Calculations on CaZnAs₂ in No. 129 with r2SCAN meta-GGA yield a bare plasma frequency ωpl of 4.74 eV, an rms electron group velocity at EF of 9.29 ×10⁵ m/s, a resistivity–mean free path product (ρλ) of 29.4 ×10⁻¹⁶ Ω m², a smallest principal plasma frequency of 0.61 eV, an ωp,max of 5.79 eV and a product of bulk resistivity and mean free path (ρ0λ) along the optimal axis of 20.4 ×10⁻¹⁶ Ω m².
Calculations on Mg₄Co in No. 72 with r2SCAN meta-GGA yield a bare plasma frequency ωpl of 4.70 eV, an rms electron group velocity at EF of 6.91 ×10⁵ m/s, a resistivity–mean free path product (ρλ) of 17.9 ×10⁻¹⁶ Ω m², a smallest principal plasma frequency of 4.33 eV, an ωp,max of 5.11 eV and a product of bulk resistivity and mean free path (ρ0λ) along the optimal axis of 14.9 ×10⁻¹⁶ Ω m².
Calculations on Ni₆RuGa in No. 69 with r2SCAN meta-GGA yield a bare plasma frequency ωpl of 3.93 eV, an rms electron group velocity at EF of 2.79 ×10⁵ m/s, a resistivity–mean free path product (ρλ) of 11.2 ×10⁻¹⁶ Ω m², a smallest principal plasma frequency of 3.52 eV, an ωp,max of 4.21 eV and a product of bulk resistivity and mean free path (ρ0λ) along the optimal axis of 9.21 ×10⁻¹⁶ Ω m².
Calculations on PdPtTe₃ in No. 166 with r2SCAN+rVV10 yield a bare plasma frequency ωpl of 3.93 eV, an rms electron group velocity at EF of 6.70 ×10⁵ m/s, a resistivity–mean free path product (ρλ) of 22.6 ×10⁻¹⁶ Ω m², a smallest principal plasma frequency of 2.66 eV, an ωp,max of 4.43 eV and a product of bulk resistivity and mean free path (ρ0λ) along the optimal axis of 18.0 ×10⁻¹⁶ Ω m².
With r2SCAN meta-GGA, we obtain for MoMnIr₂ in No. 123 a bare plasma frequency ωpl of 5.89 eV, an rms electron group velocity at EF of 5.55 ×10⁵ m/s, a resistivity–mean free path product (ρλ) of 8.75 ×10⁻¹⁶ Ω m², a smallest principal plasma frequency of 5.81 eV, an ωp,max of 6.03 eV and a product of bulk resistivity and mean free path (ρ0λ) along the optimal axis of 8.72 ×10⁻¹⁶ Ω m².
Calculations on Ta₄VMo₅ in No. 123 with r2SCAN meta-GGA yield a bare plasma frequency ωpl of 7.50 eV, an rms electron group velocity at EF of 7.52 ×10⁵ m/s, a resistivity–mean free path product (ρλ) of 7.20 ×10⁻¹⁶ Ω m², a smallest principal plasma frequency of 6.94 eV, an ωp,max of 7.77 eV and a product of bulk resistivity and mean free path (ρ0λ) along the optimal axis of 6.69 ×10⁻¹⁶ Ω m².
Calculations on YRhBi₂ in No. 139 with r2SCAN+rVV10 yield a bare plasma frequency ωpl of 4.20 eV, an rms electron group velocity at EF of 5.47 ×10⁵ m/s, a resistivity–mean free path product (ρλ) of 17.7 ×10⁻¹⁶ Ω m², a smallest principal plasma frequency of 3.29 eV, an ωp,max of 4.59 eV and a product of bulk resistivity and mean free path (ρ0λ) along the optimal axis of 15.1 ×10⁻¹⁶ Ω m².
Calculations on Ta5Nb3 in P4/mmm with r2SCAN meta-GGA yield a bare plasma frequency ωpl of 8.04 eV, an rms electron group velocity at EF of 5.88 ×10⁵ m/s, a resistivity–mean free path product (ρλ) of 4.71 ×10⁻¹⁶ Ω m², a smallest principal plasma frequency of 7.50 eV, an ωp,max of 8.30 eV and a product of bulk resistivity and mean free path (ρ0λ) along the optimal axis of 4.32 ×10⁻¹⁶ Ω m².
With r2SCAN+rVV10, we obtain for SrLa₅Te₆ in No. 12 a bare plasma frequency ωpl of 3.65 eV, an rms electron group velocity at EF of 5.43 ×10⁵ m/s, a resistivity–mean free path product (ρλ) of 21.1 ×10⁻¹⁶ Ω m², a smallest principal plasma frequency of 3.39 eV, an ωp,max of 3.93 eV and a product of bulk resistivity and mean free path (ρ0λ) along the optimal axis of 18.6 ×10⁻¹⁶ Ω m².
With r2SCAN meta-GGA, we obtain for BaPt₄Au₈ in No. 139 a bare plasma frequency ωpl of 4.32 eV, an rms electron group velocity at EF of 5.36 ×10⁵ m/s, a resistivity–mean free path product (ρλ) of 15.5 ×10⁻¹⁶ Ω m², a smallest principal plasma frequency of 4.21 eV, an ωp,max of 4.37 eV and a product of bulk resistivity and mean free path (ρ0λ) along the optimal axis of 14.9 ×10⁻¹⁶ Ω m².
With r2SCAN meta-GGA, we obtain for Nb3Mn2Ru in P4/mmm a bare plasma frequency ωpl of 4.27 eV, an rms electron group velocity at EF of 4.73 ×10⁵ m/s, a resistivity–mean free path product (ρλ) of 13.9 ×10⁻¹⁶ Ω m², a smallest principal plasma frequency of 3.54 eV, an ωp,max of 4.59 eV and a product of bulk resistivity and mean free path (ρ0λ) along the optimal axis of 12.2 ×10⁻¹⁶ Ω m².
Calculations on Ti2MoSi in P4/mmm with r2SCAN meta-GGA yield a bare plasma frequency ωpl of 3.91 eV, an rms electron group velocity at EF of 4.89 ×10⁵ m/s, a resistivity–mean free path product (ρλ) of 17.0 ×10⁻¹⁶ Ω m², a smallest principal plasma frequency of 3.50 eV, an ωp,max of 4.63 eV and a product of bulk resistivity and mean free path (ρ0λ) along the optimal axis of 13.6 ×10⁻¹⁶ Ω m².